compound  space group  system  functional  max. atomic spin moment m$_s$ [μ_B]
trigonal ScAl$_2$N$_3$ (scandium aluminum nitride)  P3m1, no. 156  neutral vacancy on the Sc sublattice (site 2 of 2), 48-atom cell  DFT (PBEsol)  0.523
monoclinic CrTeSe$_4$  P2/m, no. 10  -  HSE06 hybrid DFT  3.050